* BaAs₂Bi (C2/m): DFT-HSE06 calculated minimum direct band gap 1.011 eV
* Ga2Al3P3As2 (R3m): r²SCAN+rVV10 E_f -0.6 eV per atom
* ordered Pd₂In₀.₅Ga₀.₅Al₂ (C2/m): DFT-r2SCAN atomic volume 17 Å^3/atom
* LaBiAl₂O₆ (Imm2), +1.5% uniaxial strain along [100]: DFT-HSE06 calculated Eg 4.8 eV
* pyrochlore lutetium dititanate (Fd3̄m): OFR2 calculated minimum direct band gap 2.785 eV
* La4PAsSb2 (P2/m), +0.5% uniaxial strain along [001]: PET-OMat-S (machine-learned potential) lowest zone-center optical phonon frequency (negative if imaginary) 65.89 cm⁻¹
* La3In2Ge (P-3m1): DFT-PBEsol calculated Eg 0.0 eV
* ordered Ga₀.₅Al₀.₅N (Cm): DFT-HSE06 calculated minimum direct band gap 4.279 eV
* GaGeO₃ (P3̄1m), on the lattice of GaSiO3: DFT-HSE06 calculated Eg 5.2 eV
* W₃TiSi₈ (P4/mmm): DFT-PBEsol atomic volume 13 Å^3/atom
* Cu2In (Cmcm), +0.5% biaxial strain in the (001) plane: DFT-r2SCAN electronic density of states near the Fermi level (within about 0.2 eV) 0.268 states/eV per atom, strain energy Es 0.217 meV atom⁻¹, half-trace of the in-plane stress tensor (compression negative) 0.428 GPa
* RbLiHgF₆ (P312): DFT (LDA) (remark: doubtful: it includes the strain energy of another functional's geometry) E_f -1.9 eV per atom
* WTiC₂ (P31m): DFT-r2SCAN electronic density of states near the Fermi level (within about 0.4 eV) 0.407 states/eV per atom
* Al₂SeSH₂ (P1): optB88-vdW calculated Eg 2.0 eV
* LiNbTeO₆ (R3): PET-OMat-S (machine-learned potential) polycrystalline shear modulus in the Voigt-Reuss-Hill approximation 89.79 GPa, Hill Young's modulus EH 212.7 GPa, C11 216.3 GPa, C12 21.69 GPa, C13 77.29 GPa, C33 240.2 GPa
* CsHSe (R3m): DFT-r2SCAN (remark: without LO-TO splitting) ω_max(Γ) 2385 cm⁻¹
* Sn₃TeSe₅ (R3), +1.5% biaxial strain in the (0001) plane: optPBE-vdW atomic volume 29 Å^3/atom
* SrPtGa (P6₃/mmc): SevenNet-l3i5 (machine-learned potential) E_f -0.8 eV per atom
* Mo₂Ru₄AgAl (R3̄m), on the lattice of Mo2Ru4CuAl: DFT-r2SCAN ab-plane electron-phonon resistivity at 300 K 55.62 μΩ·cm, phonon contribution to the c-axis resistivity at 300 K 37.60 μΩ·cm, electron-phonon coupling constant λ 0.249, electron mean free path at 300 K 10.67 nm
* Mn₃Ir (Pm3̄n): SevenNet-0 (machine-learned potential) (remark: not the ground state; without LO-TO splitting) ω_max(Γ) 230 cm⁻¹
* ordered Ga₀.₄Sc₀.₆N (C2/m): DFT-PBEsol transverse sound velocity vt of the polycrystalline aggregate 4.929 km s⁻¹, Debye temperature from elastic wave velocities 743.2 K
* CaCu₂SiO₄ (I4̄2m): HLE16 (remark: doubtful) hole effective mass mh* harmonically averaged over directions 3.639 m_0
* ordered Rb₀.₅K₀.₅H (R3m): DFT-r2SCAN (remark: without LO-TO splitting) ω_max(Γ) 784 cm⁻¹
* TiTe (titanium(II) telluride) (Pnma): optB86b-vdW electronic density of states near the Fermi level (within about 0.4 eV) 0.769 states/eV per atom